First-principles data

| Formula | System | Functional | Remark | Result |
|---|---|---|---|---|
| bare Si(111) reconstructed 2×2 with adatoms and rest atoms | surface Si atom (bonded to 3 Si, and to Zr of the adsorbate; 1.1 Å below the adsorbate-free surface's top heavy atom) beside reacted ZrCl4 (split into Cl3Zr (on Si) and Cl (on Si)), adsorbate coverage of 0.65 per nm² | PBEsol ΔSCF on r2SCAN+rVV10 geometries | its lab check passed, but had no case like this; the real surface's full reconstruction is left out; other products may be lower | Si 2p3/2 core ionization energy (relative to the vacuum level of the surface with no adsorbate, calibrated using one experimental peak) 104.08 eV; ΔEB(Si 2p3/2) relative to the substrate line -0.15 eV |
| 4H-carborundum | Cl on the C site adjacent to a F interstitial defect, 4H polytype, charge -1, spin 1/2, on the hexagonal site of C, about C1 symmetry, nucleus: C with 4 Si at 1.88 to 1.90 Å, 4.4 Å from the atom with the most spin | r2SCAN on HSE06 geometries | - | Voronoi spin population of the atom 0.016 electrons |